[r2SCAN meta-GGA] TaMo3Fe8 [P3m1]: Ta 5d orbital occupancy per atom = 4.0, mean energy of the filled tantalum 5d states measured from the Fermi level = -2.47 eV, Mo 4d orbital occupancy per atom = 5.4, mean energy of the filled molybdenum 4d states measured from the Fermi level = -2.30 eV, Fe 3d orbital occupancy per atom = 6.7, mean energy of the filled iron 3d states measured from the Fermi level = -2.73 eV
[r2SCAN meta-GGA] Ni3Zn [Cmmm]: Ni 3d orbital occupancy per atom = 8.9, mean energy of the filled nickel 3d states measured from the Fermi level = -1.97 eV, Zn 3d orbital occupancy per atom = 10, mean energy of the filled zinc 3d states measured from the Fermi level = -7.46 eV
[r2SCAN meta-GGA] Y5SnGe2 [I4/mcm]: Ge 4s orbital occupancy per atom = 1.4, mean energy of the filled germanium 4s states measured from the Fermi level = -8.51 eV, Ge 4p orbital occupancy per atom = 3.2, mean energy of the filled germanium 4p states measured from the Fermi level = -2.29 eV
[r2SCAN+rVV10] Cs2MnVSe4 [Fddd]: Cs 5p orbital occupancy per atom = 6.0, normalized first moment of the occupied Cs 5p projected density of states about the VBM = -8.65 eV, Mn 3d orbital occupancy per atom = 5.4, normalized first moment of the occupied Mn 3d projected density of states about the VBM = -2.92 eV, V 3d orbital occupancy per atom = 3.8, normalized first moment of the occupied V 3d projected density of states about the VBM = -2.38 eV
[r2SCAN meta-GGA] La2TiN3 [C2/c]: La 5d orbital occupancy per atom = 1.5, mean energy of the filled lanthanum 5d states measured from the Fermi level = -3.34 eV, La 4f orbital occupancy per atom = 0.2, mean energy of the filled lanthanum 4f states measured from the Fermi level = -3.08 eV, Ti 3d orbital occupancy per atom = 2.3, mean energy of the filled titanium 3d states measured from the Fermi level = -3.97 eV
[r2SCAN+rVV10] Cs2GdYS4 [P-3m1]: S 3p orbital occupancy per atom = 4.9, normalized first moment of the occupied S 3p projected density of states about the VBM = -1.29 eV
[r2SCAN meta-GGA] YAuOS [P2221]: Y 4d orbital occupancy per atom = 1.3, normalized first moment of the occupied Y 4d projected density of states about the VBM = -3.64 eV, Au 5d orbital occupancy per atom = 9.5, normalized first moment of the occupied Au 5d projected density of states about the VBM = -2.95 eV, O 2p orbital occupancy per atom = 4.9, normalized first moment of the occupied O 2p projected density of states about the VBM = -3.50 eV
[r2SCAN meta-GGA] Hf2ZrGaN [Cmcm]: Hf 5d orbital occupancy per atom = 2.8, mean energy of the filled hafnium 5d states measured from the Fermi level = -2.31 eV, Zr 4d orbital occupancy per atom = 2.8, mean energy of the filled zirconium 4d states measured from the Fermi level = -2.23 eV, Ga 4s orbital occupancy per atom = 1.1, mean energy of the filled gallium 4s states measured from the Fermi level = -6.88 eV
[r2SCAN meta-GGA] Pt8In2Bi [P4/mmm]: Pt 5d orbital occupancy per atom = 9.0, mean energy of the filled platinum 5d states measured from the Fermi level = -3.10 eV, In 5s orbital occupancy per atom = 1.1, mean energy of the filled indium 5s states measured from the Fermi level = -6.69 eV, In 5p orbital occupancy per atom = 2.1, mean energy of the filled indium 5p states measured from the Fermi level = -4.77 eV
[r2SCAN meta-GGA] Ca3RhN3 [Cmcm]: Rh 4d orbital occupancy per atom = 7.5, mean energy of the filled rhodium 4d states measured from the Fermi level = -4.05 eV, N 2p orbital occupancy per atom = 4.5, mean energy of the filled nitrogen 2p states measured from the Fermi level = -3.41 eV
[r2SCAN+rVV10] Sr4Sn2Se9 [Pbam]: Sn 5s orbital occupancy per atom = 1.3, normalized first moment of the occupied Sn 5s projected density of states about the VBM = -7.78 eV, Sn 5p orbital occupancy per atom = 2.0, Se 4p orbital occupancy per atom = 4.9, normalized first moment of the occupied Se 4p projected density of states about the VBM = -2.02 eV
[r2SCAN meta-GGA] Sr2Sn [Pnma]: Sn 5s orbital occupancy per atom = 1.7, normalized first moment of the occupied Sn 5s projected density of states about the VBM = -6.45 eV, Sn 5p orbital occupancy per atom = 4.5, normalized first moment of the occupied Sn 5p projected density of states about the VBM = -0.99 eV
[r2SCAN meta-GGA] Nb4SnSiC2 [P-6m2]: Si 3p orbital occupancy per atom = 2.7, mean energy of the filled silicon 3p states measured from the Fermi level = -3.14 eV, C 2p orbital occupancy per atom = 3.1, mean energy of the filled carbon 2p states measured from the Fermi level = -4.64 eV
[r2SCAN meta-GGA] AcP3N6 [Ibam]: N 2p orbital occupancy per atom = 4.2, normalized first moment of the occupied N 2p projected density of states about the VBM = -3.44 eV
[r2SCAN meta-GGA] cubic double perovskite Sr2MgTeO6: Te 5s orbital occupancy per atom = 0.6, normalized first moment of the occupied Te 5s projected density of states about the VBM = -9.18 eV, Te 5p orbital occupancy per atom = 1.2, normalized first moment of the occupied Te 5p projected density of states about the VBM = -5.33 eV, O 2p orbital occupancy per atom = 5.2, normalized first moment of the occupied O 2p projected density of states about the VBM = -2.20 eV
[r2SCAN meta-GGA] Zr4Rh7Ge6 [Im-3m]: Zr 4d orbital occupancy per atom = 2.9, mean energy of the filled zirconium 4d states measured from the Fermi level = -3.14 eV, Rh 4d orbital occupancy per atom = 8.3, mean energy of the filled rhodium 4d states measured from the Fermi level = -3.37 eV, Ge 4s orbital occupancy per atom = 1.3, mean energy of the filled germanium 4s states measured from the Fermi level = -9.78 eV